Simulation summary

[SCAN+rVV10] MoPt2Se3Te3 in P3m1: ΔEf = -0.32 eV per atom
[DFT-r2SCAN] Au1 La1 Se2 in Pnnm, No. 58, at the lattice parameters of LaAuS2: computed direct gap Eg,dir = 1.713 eV
[DFT-r2SCAN] Pb2 Sn1 Te4 Zn1 in R-3m, No. 166: DOS within ~0.2 eV of EF = 0.047 states/eV per atom
[DFT (LDA)] Pb1 S2 Zn1 in I-42d, No. 122 (remark: doubtful: it includes the strain energy of another functional's geometry): ΔEf = -0.58 eV per atom